β-Si3N4(0001) with 6.0 NH2 and 6.0 NH per nm², after replacing 0.7 NH2 per nm² by Cl, reaction NH2(surface) + HCl(g) → Cl(surface) + NH3(g), surface area of 1.50 nm² per cell
functional: rev-vdW-DF2//r²SCAN+rVV10
remark: not checked against measurements
average reaction energy from zero to this coverage: -0.43 eV

amorphous Al2O3 with 5.4 HCl nm⁻² adsorbed on the clean surface, reaction HCl(g) → HCl(surface, split or whole), surface area of 1.11 nm² per cell
functional: RPA@PBEsol//r²SCAN+rVV10
remark: not checked against measurements; a rebuilt layer, which a real surface needn't reach; one patch of a glass that a learned potential made
average reaction energy from zero to this coverage: -1.30 eV

amorphous HfO2 with 5.0 HF nm⁻² adsorbed on the clean surface, reaction HF(g) → HF(surface, split or whole), surface area of 1.20 nm² per cell
functional: r²SCAN+rVV10
remark: not checked against measurements; a rebuilt layer, which a real surface needn't reach; one patch of a glass that a learned potential made
average reaction energy from zero to this coverage: -1.93 eV
coverage-averaged reaction energy, 2.5 nm⁻² → this coverage: -1.64 eV

initially bare bixbyite In2O3(111), after adsorbing 2.3 H per nm², reaction 1/2 H2(g) → H(surface), 1.78 nm² cell
functional: rev-vdW-DF2//r²SCAN+rVV10
remark: not checked against measurements; electrons probably enter the slab's conduction band, so it's sensitive to the cell and method
average reaction energy from zero to this coverage: -0.63 eV

Si(110) with one H on every top Si atom after H→F exchange of 2.4 per nm², reaction H(surface) + 1/2 F2(g) → F(surface) + 1/2 H2(g), surface area of 1.25 nm² per cell
functional: HSE06//r²SCAN+rVV10
remark: r2SCAN+rVV10 missed its lab check on metals
average reaction energy from zero to this coverage: -3.72 eV

α-quartz SiO2(0001) with a geminal silanol density of 9.7 nm⁻², after 6.3 nm⁻² of surface OH was swapped for F, reaction OH(surface) + HF(g) → F(surface) + H2O(g), surface area of 1.44 nm² per cell
functional: RPBE//r²SCAN+rVV10
remark: not checked against measurements
average reaction energy from zero to this coverage: -0.30 eV
coverage-averaged reaction energy, 3.5 nm⁻² → this coverage: -0.32 eV

Br-covered Cu(111) at a coverage of 13.7 Br atoms/nm², starting from the clean surface, reaction Br(g) → Br(surface), surface area of 0.66 nm² per cell
functional: r²SCAN+rVV10
remark: this method missed its lab check; a rebuilt layer, which a real surface needn't reach
average reaction energy from zero to this coverage: -2.54 eV

2×1 dimer-reconstructed (100) face of Si0.5Ge0.5, with one Cl bonded to each dimer atom, once it has adsorbed 1.6 × 10¹⁴ O cm⁻², reaction O(g) → O(surface), surface area of 1.23 nm² per cell
functional: HSE06//r²SCAN+rVV10
remark: r2SCAN+rVV10 missed its lab check on metals; a rebuilt layer, which a real surface needn't reach; one random arrangement of the alloy
average reaction energy from zero to this coverage: -6.21 eV

Cl-covered Mo(100) at a coverage of 5.1 Cl atoms/nm², starting from the clean surface, reaction 1/2 Cl2(g) → Cl(surface), surface area of 0.79 nm² per cell
functional: rev-vdW-DF2//r²SCAN+rVV10
remark: r2SCAN+rVV10 missed its lab check; a rebuilt layer, which a real surface needn't reach; r2SCAN+rVV10's magnetism here may be an artefact
average reaction energy from zero to this coverage: -3.16 eV
coverage-averaged reaction energy, 2.5 nm⁻² → this coverage: -3.14 eV

Br-substituted anatase TiO2(101), with 1.7 O/nm² of the initially bare surface replaced by 2 Br per O, reaction O(surface) + 2 HBr(g) → 2 Br(surface) + H2O(g), surface area of 1.16 nm² per cell
functional: r²SCAN+rVV10
remark: not checked against measurements
average reaction energy from zero to this coverage: -1.10 eV
coverage-averaged reaction energy, 0.9 nm⁻² → this coverage: -1.12 eV

N-covered Ru(0001) at a coverage of 15.9 N atoms/nm², starting from the clean surface, reaction NH3(g) → N(surface) + 3/2 H2(g), surface area of 0.76 nm² per cell
functional: rev-vdW-DF2//r²SCAN+rVV10
remark: r2SCAN+rVV10 missed its lab check; a rebuilt layer, which a real surface needn't reach
average reaction energy from zero to this coverage: 0.75 eV

La2O3 (0001) facet (hexagonal phase, hydroxylated with OH, rearranged) after an areal HCl uptake of 3.3 nm⁻², reaction HCl(g) → HCl(surface, split or whole), surface area of 1.20 nm² per cell
functional: RPBE//r²SCAN+rVV10
remark: not checked against measurements; a rebuilt layer, which a real surface needn't reach
average reaction energy from zero to this coverage: -1.61 eV
coverage-averaged reaction energy, 1.7 nm⁻² → this coverage: -1.59 eV